Computed values

Crystal	System	Functional	Remark	Harm. freq. [cm-1]	Harmonic frequency with H replaced by D [cm-1]
α-cristobalite SiO$_2$(101) with a single-silanol density of 4.9 nm⁻²	band of the Si-O stretch of O bonded to Si and Y (the lower in wavenumber of 2 such; one mode per cell) at the reacting site before the step Y-O-H* + HfCl4 → Y-O-HfCl3* + HCl (earlier: YCp3 binds at O-H and loses Cp as CpH, then H2O replaces the grafted group's Cp with OH, releasing CpH (twice)), 1.6 nm² supercell	r2SCAN+rVV10	such values missed their lab check in r2SCAN+rVV10; one OH had gained or lost an atom beforehand, which the equation doesn't show; noisy force constants	1036	1025